{"compound": "tetragonal Ga2 In1 Sb3", "space_group": "I-4m2", "method": "PET-MAD-S 1.6+D3(BJ) (machine-learned potential)", "elastic tensor component C44 [GPa]": 33.80, "VRH Poisson's ratio": 0.273, "Vickers hardness (empirical model) [GPa]": 3.842, "v_L (polycrystal) [km/s]": 3.800, "transverse elastic wave velocity in the polycrystal [km/s]": 2.123, "Debye temperature (elastic) [K]": 225.5}
{"compound": "trigonal Ca1 Cl6 La1 Na1", "space_group": "P3", "method": "PET-MAD-S 1.6 (machine-learned potential)", "elastic tensor component C44 [GPa]": 24.84, "VRH Poisson's ratio": 0.299, "v_L (polycrystal) [km/s]": 4.569, "transverse elastic wave velocity in the polycrystal [km/s]": 2.446, "Debye temperature (elastic) [K]": 282.8}
{"compound": "trigonal Cr1 Li2 O2", "space_group": "P-3m1", "method": "MACE-MPA-0 (machine-learned potential)", "remark": "not the ground state", "elastic tensor component C44 [GPa]": 8.42, "VRH Poisson's ratio": 0.339}
{"compound": "tetragonal Eu1 Ga3 La2", "space_group": "P4/mmm", "method": "PET-OMat-S (machine-learned potential)", "elastic tensor component C44 [GPa]": 36.93, "VRH Poisson's ratio": 0.287, "v_L (polycrystal) [km/s]": 3.373, "transverse elastic wave velocity in the polycrystal [km/s]": 1.844, "Debye temperature (elastic) [K]": 204.8}
{"compound": "tetragonal Ag1 Y2", "space_group": "P4/mmm", "method": "PET-MAD-S 1.6 (machine-learned potential)", "elastic tensor component C44 [GPa]": 32.11, "VRH Poisson's ratio": 0.292, "v_L (polycrystal) [km/s]": 3.780, "transverse elastic wave velocity in the polycrystal [km/s]": 2.050, "Debye temperature (elastic) [K]": 226.8}
{"compound": "tetragonal Cu1 Si1 Y1", "space_group": "P4/nmm", "method": "PET-OMat-S (machine-learned potential)", "elastic tensor component C44 [GPa]": 57.94, "VRH Poisson's ratio": 0.244, "v_L (polycrystal) [km/s]": 5.477, "transverse elastic wave velocity in the polycrystal [km/s]": 3.186, "Debye temperature (elastic) [K]": 398.6}
{"compound": "tetragonal In3 La1 Pt1", "space_group": "I4mm", "method": "PET-OMAD-S (machine-learned potential)", "remark": "doubtful: it relaxed to a cell whose proportions differ from the given one's by over 8%", "elastic tensor component C44 [GPa]": 33.28, "VRH Poisson's ratio": 0.327, "v_L (polycrystal) [km/s]": 3.422, "transverse elastic wave velocity in the polycrystal [km/s]": 1.737, "Debye temperature (elastic) [K]": 200.4}
{"compound": "Lu2B", "space_group": "Fm-3m", "method": "SevenNet-l3i5 (machine-learned potential)", "elastic tensor component C44 [GPa]": 52.79, "VRH Poisson's ratio": 0.345, "v_L (polycrystal) [km/s]": 3.598, "transverse elastic wave velocity in the polycrystal [km/s]": 1.749, "Debye temperature (elastic) [K]": 213.7}
{"compound": "Y3PdGa2", "space_group": "P4/mmm", "method": "PET-OMat-S (machine-learned potential)", "elastic tensor component C44 [GPa]": 41.47, "VRH Poisson's ratio": 0.328, "v_L (polycrystal) [km/s]": 4.089, "transverse elastic wave velocity in the polycrystal [km/s]": 2.067, "Debye temperature (elastic) [K]": 244.1}
{"compound": "trigonal Ba1 O6 Rh2", "space_group": "P-31m", "method": "MACE-MPA-0 (machine-learned potential)", "elastic tensor component C44 [GPa]": 22.28, "VRH Poisson's ratio": 0.341, "v_L (polycrystal) [km/s]": 4.795, "transverse elastic wave velocity in the polycrystal [km/s]": 2.357, "Debye temperature (elastic) [K]": 315.6}
{"compound": "hexagonal C2 Ga1 Si1 V4", "space_group": "P-6m2", "method": "PET-OMat-S (machine-learned potential)", "elastic tensor component C44 [GPa]": 157.8, "VRH Poisson's ratio": 0.215, "v_L (polycrystal) [km/s]": 7.728, "transverse elastic wave velocity in the polycrystal [km/s]": 4.655, "Debye temperature (elastic) [K]": 675.7}
{"compound": "W2RhCu", "space_group": "I4/mmm", "method": "MACE-MPA-0 (machine-learned potential)", "elastic tensor component C44 [GPa]": 138.5, "VRH Poisson's ratio": 0.380}
{"compound": "ZnTl2Se4", "space_group": "P-42m", "method": "PET-OMAD-S (machine-learned potential)", "elastic tensor component C44 [GPa]": 26.07, "VRH Poisson's ratio": 0.283, "v_L (polycrystal) [km/s]": 2.856, "transverse elastic wave velocity in the polycrystal [km/s]": 1.570, "Debye temperature (elastic) [K]": 172.5}
{"compound": "cubic Fe4 Mo1 Sc1", "space_group": "F-43m", "method": "PBEsol", "elastic tensor component C44 [GPa]": 92.47, "largest on-site spin moment [μB]": 1.417, "VRH Poisson's ratio": 0.234, "v_L (polycrystal) [km/s]": 5.398, "transverse elastic wave velocity in the polycrystal [km/s]": 3.181, "Debye temperature (elastic) [K]": 451.7}
{"compound": "TiNi6Si4", "space_group": "P-6m2", "method": "PET-OMat-S (machine-learned potential)", "elastic tensor component C44 [GPa]": 89.60, "VRH Poisson's ratio": 0.327, "v_L (polycrystal) [km/s]": 6.552, "transverse elastic wave velocity in the polycrystal [km/s]": 3.320, "Debye temperature (elastic) [K]": 484.1}
{"compound": "Ga2SbS4", "space_group": "I4/m", "method": "HSE06", "elastic tensor component C44 [GPa]": 4.06, "VRH Poisson's ratio": 0.209, "v_L (polycrystal) [km/s]": 2.916, "transverse elastic wave velocity in the polycrystal [km/s]": 1.768, "Debye temperature (elastic) [K]": 200.8}
{"compound": "rhombohedral Ag1 Sn3", "space_group": "R-3m", "method": "PBEsol", "elastic tensor component C44 [GPa]": 30.61}
{"compound": "tetragonal Ag1 Cu1 Ni1 Ta1", "space_group": "I-4m2", "method": "MACE-MPA-0 (machine-learned potential)", "elastic tensor component C44 [GPa]": 88.92, "VRH Poisson's ratio": 0.364}
{"compound": "trigonal Ca1 I1 N1 Sr1", "space_group": "P-3m1", "method": "PET-MAD-S 1.6 (machine-learned potential)", "elastic tensor component C44 [GPa]": 28.00, "VRH Poisson's ratio": 0.235, "v_L (polycrystal) [km/s]": 4.480, "transverse elastic wave velocity in the polycrystal [km/s]": 2.637, "Debye temperature (elastic) [K]": 298.3}
{"compound": "rhombohedral Al3 Ga4 P3 Sb4", "space_group": "R3m", "method": "PBEsol", "elastic tensor component C44 [GPa]": 30.95, "VRH Poisson's ratio": 0.269, "Vickers hardness (empirical model) [GPa]": 5.089, "v_L (polycrystal) [km/s]": 4.893, "transverse elastic wave velocity in the polycrystal [km/s]": 2.749, "Debye temperature (elastic) [K]": 311.5}
{"compound": "cubic Ge1 Ru1 Sn1", "space_group": "F-43m", "method": "AM05", "elastic tensor component C44 [GPa]": 11.63, "VRH Poisson's ratio": 0.448, "v_L (polycrystal) [km/s]": 4.204, "transverse elastic wave velocity in the polycrystal [km/s]": 1.293, "Debye temperature (elastic) [K]": 164.7}
{"compound": "Zr2VC2N", "space_group": "I4/mmm", "method": "MACE-MPA-0 (machine-learned potential)", "elastic tensor component C44 [GPa]": 141.4, "VRH Poisson's ratio": 0.233, "v_L (polycrystal) [km/s]": 8.498, "transverse elastic wave velocity in the polycrystal [km/s]": 5.015, "Debye temperature (elastic) [K]": 722.9}
{"compound": "tetragonal Li1 N1 Se1 Sr2", "space_group": "P4/mmm", "method": "PBEsol+D3", "elastic tensor component C44 [GPa]": 33.51, "VRH Poisson's ratio": 0.203, "v_L (polycrystal) [km/s]": 5.175, "transverse elastic wave velocity in the polycrystal [km/s]": 3.159, "Debye temperature (elastic) [K]": 377.6}
{"compound": "hexagonal Ga1 Pt1 Sc1", "space_group": "P-6m2", "method": "PET-MAD-S 1.6 (machine-learned potential)", "elastic tensor component C44 [GPa]": 43.19, "VRH Poisson's ratio": 0.323, "v_L (polycrystal) [km/s]": 4.269, "transverse elastic wave velocity in the polycrystal [km/s]": 2.184, "Debye temperature (elastic) [K]": 282.5}